Computed values

At the PET-OMat-S (machine-learned potential) level, Y2PdGa2 (C2/m) shows a modulus of rigidity (Hill average) of 29.67 GPa, a VRH-averaged elastic modulus E of 79.03 GPa, a Voigt-Reuss-Hill Poisson ratio ν_VRH of 0.332, a longitudinal sound speed in the polycrystalline material of 4.266 km/s, a transverse elastic wave velocity in the polycrystal of 2.141 km/s and a Debye characteristic temperature from elastic data of 256.2 K.
At the PET-OMat-S (machine-learned potential) level, Y₄Co₂Ni₆SiGe₇ (#121) shows a modulus of rigidity (Hill average) of 48.99 GPa, a VRH-averaged elastic modulus E of 129.7 GPa, a maximum phonon frequency at Γ (simulation cell) of 324.5 cm-1, a ΔE_mix vs. P4̄m2 Y₂CoNi₃Ge₄ and P4̄m2 Y₂CoNi₃Si₄ of 2.534 meV/atom, a Voigt-Reuss-Hill Poisson ratio ν_VRH of 0.323 and a longitudinal sound speed in the polycrystalline material of 5.123 km/s.
At the PET-MAD-S 1.6 (machine-learned potential) level, Ta₆C₅ (#12) shows a modulus of rigidity (Hill average) of 118.7 GPa, a VRH-averaged elastic modulus E of 302.2 GPa, a maximum phonon frequency at Γ (simulation cell) of 647.1 cm-1, a Voigt-Reuss-Hill Poisson ratio ν_VRH of 0.273, a longitudinal sound speed in the polycrystalline material of 5.135 km/s and a transverse elastic wave velocity in the polycrystal of 2.870 km/s.
At the DFT-PBEsol level, GaAl₇P₄As₄ (#8) shows a modulus of rigidity (Hill average) of 43.16 GPa, a VRH-averaged elastic modulus E of 109.5 GPa, a Voigt-Reuss-Hill Poisson ratio ν_VRH of 0.269 and a Vickers hardness (empirical model) of 6.517 GPa.
According to MACE-MPA-0 (machine-learned potential), BiSb₂As₅Te₆ (#6) has a modulus of rigidity (Hill average) of 15.49 GPa, a VRH-averaged elastic modulus E of 40.32 GPa, a maximum phonon frequency at Γ (simulation cell) of 181.6 cm-1, a ΔE_mix vs. Pm Bi₃As₅Te₆ and Pm Sb₃As₅Te₆ of 5.031 meV/atom, a Voigt-Reuss-Hill Poisson ratio ν_VRH of 0.302 and a longitudinal sound speed in the polycrystalline material of 2.910 km/s.
At the PET-OMat-S (machine-learned potential) level, Zr2TiNi4Si4 (Imm2) shows a modulus of rigidity (Hill average) of 99.31 GPa, a VRH-averaged elastic modulus E of 248.2 GPa, a maximum phonon frequency at Γ (simulation cell) of 415.2 cm-1, a ΔE_mix vs. Immm Ti₃Ni₄Si₄ and Immm Zr₃Ni₄Si₄ of -5.375 meV/atom, a Voigt-Reuss-Hill Poisson ratio ν_VRH of 0.250 and a longitudinal sound speed in the polycrystalline material of 6.887 km/s.
According to PET-OMat-S (machine-learned potential), MgV₄AlC₂ (#187) has a modulus of rigidity (Hill average) of 87.40 GPa, a VRH-averaged elastic modulus E of 214.2 GPa, a C11 of 262.4 GPa, a C12 of 65.72 GPa, a C13 of 70.42 GPa and a C33 of 231.9 GPa.
According to PET-MAD-S 1.6 (machine-learned potential), Ta₁₂Sn₃Au (#202) has a modulus of rigidity (Hill average) of 57.27 GPa, a VRH-averaged elastic modulus E of 152.6 GPa, a maximum phonon frequency at Γ (simulation cell) of 196.3 cm-1, a ΔE_mix vs. Pm3̄n Ta₃Sn and Pm3̄n Ta₃Au of 18.81 meV/atom, a Voigt-Reuss-Hill Poisson ratio ν_VRH of 0.332 and a longitudinal sound speed in the polycrystalline material of 3.825 km/s.
According to MEAM (force field), MnFeCo₆Ni₆ (#174) has a modulus of rigidity (Hill average) of 85.19 GPa, a VRH-averaged elastic modulus E of 222.8 GPa, a maximum phonon frequency at Γ (simulation cell) of 295.7 cm-1, a ΔE_mix vs. P63/m FeCo₃Ni₃ and P63/m MnCo₃Ni₃ of -0.032 meV/atom, a Voigt-Reuss-Hill Poisson ratio ν_VRH of 0.308 and a longitudinal sound speed in the polycrystalline material of 5.949 km/s.
According to MACE-MPA-0 (machine-learned potential), Fe₂Rh₄Pt₃ (#12) (remark: not the ground state) has a modulus of rigidity (Hill average) of 112.1 GPa, a VRH-averaged elastic modulus E of 291.1 GPa, a maximum phonon frequency at Γ (simulation cell) of 203.0 cm-1, a Voigt-Reuss-Hill Poisson ratio ν_VRH of 0.298, a longitudinal sound speed in the polycrystalline material of 5.223 km/s and a transverse elastic wave velocity in the polycrystal of 2.801 km/s.
At the MACE-MPA-0 (machine-learned potential) level, VCrMnGe (F-43m) shows a modulus of rigidity (Hill average) of 71.74 GPa, a VRH-averaged elastic modulus E of 189.1 GPa, a C11 of 256.5 GPa, a C12 of 131.0 GPa, a C44 of 78.42 GPa and a Voigt-Reuss-Hill Poisson ratio ν_VRH of 0.318.
According to PET-OMAD-S (machine-learned potential), Ba₃MoWO₉ (#161) has a modulus of rigidity (Hill average) of 27.71 GPa, a VRH-averaged elastic modulus E of 74.01 GPa, a maximum phonon frequency at Γ (simulation cell) of 834.4 cm-1, a ΔE_mix vs. R3̄c Ba₃W₂O₉ and R3̄c Ba₃Mo₂O₉ of -1.033 meV/atom, a Voigt-Reuss-Hill Poisson ratio ν_VRH of 0.335 and a longitudinal sound speed in the polycrystalline material of 4.045 km/s.
At the DFT-PBEsol level, In₃AlP₂Sb₂ (#38) shows a modulus of rigidity (Hill average) of 26.14 GPa, a VRH-averaged elastic modulus E of 67.78 GPa, a Voigt-Reuss-Hill Poisson ratio ν_VRH of 0.297 and a Vickers hardness (empirical model) of 3.946 GPa.
At the PET-OMat-S (machine-learned potential) level, Ti₂In (#139) shows a modulus of rigidity (Hill average) of 36.31 GPa, a VRH-averaged elastic modulus E of 97.47 GPa, a Voigt-Reuss-Hill Poisson ratio ν_VRH of 0.342, a longitudinal sound speed in the polycrystalline material of 4.929 km/s, a transverse elastic wave velocity in the polycrystal of 2.414 km/s and a Debye characteristic temperature from elastic data of 304.1 K.
According to DFT-PBEsol, In₇AlP₈ (#42) has a modulus of rigidity (Hill average) of 33.69 GPa, a VRH-averaged elastic modulus E of 86.96 GPa, a Voigt-Reuss-Hill Poisson ratio ν_VRH of 0.290 and a Vickers hardness (empirical model) of 5.088 GPa.
According to PET-OMat-S (machine-learned potential), LaCuAlSi₂ (#119) has a modulus of rigidity (Hill average) of 35.55 GPa, a VRH-averaged elastic modulus E of 94.72 GPa, a C11 of 152.7 GPa, a C12 of 52.71 GPa, a C13 of 79.61 GPa and a C33 of 118.5 GPa.
According to MACE-MPA-0 (machine-learned potential), Sc₈ZnCuSe₂S₄ (#12) has a modulus of rigidity (Hill average) of 47.60 GPa, a VRH-averaged elastic modulus E of 120.6 GPa, a maximum phonon frequency at Γ (simulation cell) of 301.6 cm-1, a ΔE_mix vs. P2/m Sc₄CuSeS₂ and P2/m Sc₄ZnSeS₂ of -1.237 meV/atom, a Voigt-Reuss-Hill Poisson ratio ν_VRH of 0.267 and a longitudinal sound speed in the polycrystalline material of 5.907 km/s.
At the PET-OMAD-S (machine-learned potential) level, Mg₈Pd₂Ag₄SnSi (#12) shows a modulus of rigidity (Hill average) of 19.87 GPa, a VRH-averaged elastic modulus E of 54.50 GPa, a maximum phonon frequency at Γ (simulation cell) of 278.6 cm-1, a ΔE_mix vs. R3̄m Mg₄PdAg₂Sn and R3̄m Mg₄PdAg₂Si of 0.930 meV/atom, a Voigt-Reuss-Hill Poisson ratio ν_VRH of 0.371 and a longitudinal sound speed in the polycrystalline material of 4.094 km/s.
At the PET-OMat-S (machine-learned potential) level, Sr₂Ba₃CaN₂Sb₂ (#69) shows a modulus of rigidity (Hill average) of 28.98 GPa, a VRH-averaged elastic modulus E of 70.33 GPa, a maximum phonon frequency at Γ (simulation cell) of 360.1 cm-1, a ΔE_mix vs. P4/mmm SrCa₂NSb and P4/mmm SrBa₂NSb of 20.11 meV/atom, a Voigt-Reuss-Hill Poisson ratio ν_VRH of 0.213 and a longitudinal sound speed in the polycrystalline material of 4.037 km/s.
At the PET-OMat-S (machine-learned potential) level, Co₃Rh₅Zn₄B₄ (#1) shows a modulus of rigidity (Hill average) of 77.57 GPa, a VRH-averaged elastic modulus E of 204.1 GPa, a maximum phonon frequency at Γ (simulation cell) of 643.5 cm-1, a ΔE_mix vs. Cmcm Rh₂ZnB and Cmcm Co₂ZnB of 26.76 meV/atom, a Voigt-Reuss-Hill Poisson ratio ν_VRH of 0.316 and a longitudinal sound speed in the polycrystalline material of 5.661 km/s.
According to PET-MAD-S 1.6+D3(BJ) (machine-learned potential), Al₄Se₃SCl₄ (#156) has a modulus of rigidity (Hill average) of 14.92 GPa, a VRH-averaged elastic modulus E of 37.87 GPa, a C11 of 78.92 GPa, a C12 of 26.20 GPa, a C13 of 5.74 GPa and a C33 of 37.58 GPa.
At the SevenNet-0 (machine-learned potential) level, elpasolite Cs₂NaYCl₆ shows a modulus of rigidity (Hill average) of 8.50 GPa, a VRH-averaged elastic modulus E of 22.08 GPa, a C11 of 33.15 GPa, a C12 of 10.94 GPa, a C44 of 7.10 GPa and a Voigt-Reuss-Hill Poisson ratio ν_VRH of 0.299.
At the rigid-ion Morse (force field) level, Sr₂SiO₄ (#70) shows a modulus of rigidity (Hill average) of 26.70 GPa, a VRH-averaged elastic modulus E of 71.11 GPa, a maximum phonon frequency at Γ (simulation cell) of 885.1 cm-1, a Voigt-Reuss-Hill Poisson ratio ν_VRH of 0.332, a longitudinal sound speed in the polycrystalline material of 5.113 km/s and a transverse elastic wave velocity in the polycrystal of 2.565 km/s.
According to MACE-MPA-0 (machine-learned potential), Zr₃CoBi (#11) has a modulus of rigidity (Hill average) of 35.95 GPa, a VRH-averaged elastic modulus E of 93.63 GPa, a Voigt-Reuss-Hill Poisson ratio ν_VRH of 0.302, a longitudinal sound speed in the polycrystalline material of 3.886 km/s, a transverse elastic wave velocity in the polycrystal of 2.069 km/s and a Debye characteristic temperature from elastic data of 247.8 K.
At the MACE-MPA-0 (machine-learned potential) level, YNi₂Cu₄ (#139) shows a modulus of rigidity (Hill average) of 43.57 GPa, a VRH-averaged elastic modulus E of 115.9 GPa, a C11 of 148.1 GPa, a C12 of 113.0 GPa, a C13 of 69.81 GPa and a C33 of 222.8 GPa.
At the MACE-MPA-0 (machine-learned potential) level, LiCdInTe₂Se (#1) shows a modulus of rigidity (Hill average) of 12.96 GPa, a VRH-averaged elastic modulus E of 33.66 GPa, a ΔE_mix vs. Cm LiCdInSe₃ and Cm LiCdInTe₃ of -10.94 meV/atom, a Voigt-Reuss-Hill Poisson ratio ν_VRH of 0.298, a longitudinal sound speed in the polycrystalline material of 3.034 km/s and a transverse elastic wave velocity in the polycrystal of 1.627 km/s.
According to PET-OMat-S (machine-learned potential), V₂Pd₅ (#15) has a modulus of rigidity (Hill average) of 59.36 GPa, a VRH-averaged elastic modulus E of 159.0 GPa, a Voigt-Reuss-Hill Poisson ratio ν_VRH of 0.339, a longitudinal sound speed in the polycrystalline material of 4.892 km/s, a transverse elastic wave velocity in the polycrystal of 2.413 km/s and a Debye characteristic temperature from elastic data of 328.9 K.
According to PET-MAD-S 1.6 (machine-learned potential), Pb₂CdTe₃ (#71) has a modulus of rigidity (Hill average) of 18.20 GPa, a VRH-averaged elastic modulus E of 47.54 GPa, a Voigt-Reuss-Hill Poisson ratio ν_VRH of 0.306, a longitudinal sound speed in the polycrystalline material of 2.909 km/s, a transverse elastic wave velocity in the polycrystal of 1.538 km/s and a Debye characteristic temperature from elastic data of 160.1 K.
According to SevenNet-0 (machine-learned potential), V12AsP3 (Fm-3) has a modulus of rigidity (Hill average) of 50.04 GPa, a VRH-averaged elastic modulus E of 137.4 GPa, a maximum phonon frequency at Γ (simulation cell) of 253.4 cm-1, a ΔE_mix vs. Pm3̄n V₃P and Pm3̄n V₃As of 2.277 meV/atom, a Voigt-Reuss-Hill Poisson ratio ν_VRH of 0.373 and a longitudinal sound speed in the polycrystalline material of 6.250 km/s.
At the SevenNet-0 (machine-learned potential) level, Na2ThP2 (P-3m1) shows a modulus of rigidity (Hill average) of 25.49 GPa, a VRH-averaged elastic modulus E of 64.37 GPa, a C11 of 93.96 GPa, a C12 of 40.32 GPa, a C13 of 28.39 GPa and a C33 of 50.38 GPa.
At the PET-OMat-S (machine-learned potential) level, Ti₂Si₃C₅ (#8) shows a modulus of rigidity (Hill average) of 78.40 GPa, a VRH-averaged elastic modulus E of 205.6 GPa, a Voigt-Reuss-Hill Poisson ratio ν_VRH of 0.311, a longitudinal sound speed in the polycrystalline material of 9.130 km/s, a transverse elastic wave velocity in the polycrystal of 4.781 km/s and a Debye characteristic temperature from elastic data of 702.9 K.
At the SevenNet-0 (machine-learned potential) level, CuHg₂GaS₄ (#82) shows a modulus of rigidity (Hill average) of 18.22 GPa, a VRH-averaged elastic modulus E of 49.51 GPa, a C11 of 74.11 GPa, a C12 of 51.47 GPa, a C13 of 50.96 GPa and a C33 of 69.69 GPa.